## gas-phase reaction GaMe2(CH2SiMe3) → GaMe2 + CH2SiMe3
a collision-limit estimate on r²SCAN-D4//PBE0-D3(BJ) results
remark: not checked against measurements
log10 of an upper bound on the high-pressure rate constant in s⁻¹ (200 °C): -13.5
log10 of an upper bound on the high-pressure rate constant in s⁻¹ (300 °C): -7.8
log10 of an upper bound on the high-pressure rate constant in s⁻¹ (400 °C): -3.7

## gas-phase reaction Ru(thd)2(CO)2 → Ru(thd)2(CO) + CO, thd: 2,2,6,6-tetramethyl-3,5-heptanedionato
a collision-limit estimate on ωB97M(2)//PBE0-D3(BJ) results
remark: not checked against measurements
log10 of an upper bound on the high-pressure rate constant in s⁻¹ (200 °C): -1.8
log10 of an upper bound on the high-pressure rate constant in s⁻¹ (300 °C): 1.7
log10 of an upper bound on the high-pressure rate constant in s⁻¹ (400 °C): 4.1

## gas-phase reaction MnBr(CO)5 → Mn(CO)5 + Br
a collision-limit estimate on ωB97M-V//PBE0-D3(BJ) results
remark: not checked against measurements
log10 of an upper bound on the high-pressure rate constant in s⁻¹ (200 °C): -13.0
log10 of an upper bound on the high-pressure rate constant in s⁻¹ (300 °C): -7.8
log10 of an upper bound on the high-pressure rate constant in s⁻¹ (400 °C): -4.1

## the gas-phase reaction [ZnMe(OH)]2 → 2 ZnMe(OH)
a collision-limit estimate on ωB97M(2)//PBE0-D3(BJ) results
remark: not checked against measurements
log10 of an upper bound on the high-pressure rate constant in s⁻¹ (200 °C): 2.5
log10 of an upper bound on the high-pressure rate constant in s⁻¹ (300 °C): 5.2
log10 of an upper bound on the high-pressure rate constant in s⁻¹ (400 °C): 7.1

## gas-phase reaction GeMe3(NEtMe) → GeMe3 + NEtMe
a collision-limit estimate on CCSD(T)//PBE0-D3(BJ) results
remark: not checked against measurements
log10 of an upper bound on the high-pressure rate constant in s⁻¹ (200 °C): -15.8
log10 of an upper bound on the high-pressure rate constant in s⁻¹ (300 °C): -9.6
log10 of an upper bound on the high-pressure rate constant in s⁻¹ (400 °C): -5.3

## gas-phase reaction ZrCl3(hmds) → ZrCl3 + hmds, hmds: bis(trimethylsilyl)amido
a collision-limit estimate on CCSD(T)//PBE0-D3(BJ) results
remark: not checked against measurements
log10 of an upper bound on the high-pressure rate constant in s⁻¹ (200 °C): -30.0
log10 of an upper bound on the high-pressure rate constant in s⁻¹ (300 °C): -21.2
log10 of an upper bound on the high-pressure rate constant in s⁻¹ (400 °C): -15.0

## gas-phase reaction TaH5 → TaH4 + H
a collision-limit estimate on PBE0-D3(BJ) results
remark: not checked against measurements
log10 of an upper bound on the high-pressure rate constant in s⁻¹ (200 °C): -12.1
log10 of an upper bound on the high-pressure rate constant in s⁻¹ (300 °C): -7.1
log10 of an upper bound on the high-pressure rate constant in s⁻¹ (400 °C): -3.7

## gas-phase reaction Al(NMe2)(OH)2 → Al(NMe2)(OH) + OH
a collision-limit estimate on PBE0-D3(BJ) results
remark: not checked against measurements
log10 of an upper bound on the high-pressure rate constant in s⁻¹ (200 °C): -38.3
log10 of an upper bound on the high-pressure rate constant in s⁻¹ (300 °C): -28.5
log10 of an upper bound on the high-pressure rate constant in s⁻¹ (400 °C): -21.6

## the gas-phase reaction BMe2Et → BMeEt + Me
a collision-limit estimate on r²SCAN-D4//PBE0-D3(BJ) results
remark: not checked against measurements
log10 of an upper bound on the high-pressure rate constant in s⁻¹ (200 °C): -25.3
log10 of an upper bound on the high-pressure rate constant in s⁻¹ (300 °C): -17.5
log10 of an upper bound on the high-pressure rate constant in s⁻¹ (400 °C): -12.1

## gas-phase reaction WO2(NEt2)2 → WO2(NEt2) + NEt2
a collision-limit estimate on ωB97M(2)//PBE0-D3(BJ) results
remark: not checked against measurements
log10 of an upper bound on the high-pressure rate constant in s⁻¹ (200 °C): -20.6
log10 of an upper bound on the high-pressure rate constant in s⁻¹ (300 °C): -13.4
log10 of an upper bound on the high-pressure rate constant in s⁻¹ (400 °C): -8.3

## gas-phase reaction Pb(OEt)2 → Pb(OEt) + OEt
a collision-limit estimate on ωB97M(2)//PBE0-D3(BJ) results
remark: not checked against measurements
log10 of an upper bound on the high-pressure rate constant in s⁻¹ (200 °C): -11.0
log10 of an upper bound on the high-pressure rate constant in s⁻¹ (300 °C): -5.6
log10 of an upper bound on the high-pressure rate constant in s⁻¹ (400 °C): -1.8

## gas-phase reaction SiMe3(SiH3) → SiMe2(SiH3) + Me
a collision-limit estimate on CCSD(T)//PBE0-D3(BJ) results
remark: not checked against measurements
log10 of an upper bound on the high-pressure rate constant in s⁻¹ (200 °C): -21.4
log10 of an upper bound on the high-pressure rate constant in s⁻¹ (300 °C): -14.4
log10 of an upper bound on the high-pressure rate constant in s⁻¹ (400 °C): -9.4

## gas-phase reaction Hf(CF3)Cl3 → HfCl3 + CF3
a collision-limit estimate on ωB97M(2)//PBE0-D3(BJ) results
remark: not checked against measurements
log10 of an upper bound on the high-pressure rate constant in s⁻¹ (200 °C): -14.3
log10 of an upper bound on the high-pressure rate constant in s⁻¹ (300 °C): -8.5
log10 of an upper bound on the high-pressure rate constant in s⁻¹ (400 °C): -4.5

## gas-phase reaction BMe2(dmae) → BMe2 + dmae, dmae: 2-dimethylaminoethoxo
a collision-limit estimate on PBE0-D3(BJ) results
remark: not checked against measurements
log10 of an upper bound on the high-pressure rate constant in s⁻¹ (200 °C): -38.2
log10 of an upper bound on the high-pressure rate constant in s⁻¹ (300 °C): -27.7
log10 of an upper bound on the high-pressure rate constant in s⁻¹ (400 °C): -20.4

## gas-phase reaction TaF → Ta + F
a collision-limit estimate on ωB97M(2)//PBE0-D3(BJ) results
remark: not checked against measurements; spin-orbit coupling is treated only roughly
log10 of an upper bound on the high-pressure rate constant in s⁻¹ (200 °C): -46.5
log10 of an upper bound on the high-pressure rate constant in s⁻¹ (300 °C): -35.7
log10 of an upper bound on the high-pressure rate constant in s⁻¹ (400 °C): -28.1

## gas-phase reaction GeMe3(nPr) → GeMe3 + nPr
a collision-limit estimate on CCSD(T)//PBE0-D3(BJ) results
remark: not checked against measurements
log10 of an upper bound on the high-pressure rate constant in s⁻¹ (200 °C): -16.4
log10 of an upper bound on the high-pressure rate constant in s⁻¹ (300 °C): -10.1
log10 of an upper bound on the high-pressure rate constant in s⁻¹ (400 °C): -5.6